Computed values

rutile stannic oxide, +1.5% biaxial strain in the (001) plane by DFT (PBEsol) → theoretical band gap E_g 0.44 eV [observed: SnO2 (P42/mnm): band gap = 3.5 eV (n-type electrode)]
rock-salt SnSe (Fm-3m), +2.4% biaxial strain in the (110) plane by DFT (PBE) → E_strain 8.828 meV per atom, mean in-plane stress σ_∥ (positive = tensile) 2.065 GPa
MoNb (Pm-3m) by revTPSS (remark: doubtful) → average Fermi velocity 8.435 10⁵ m/s
PbSn2Si (Pmm2) by LAK → theoretical band gap E_g 0.00 eV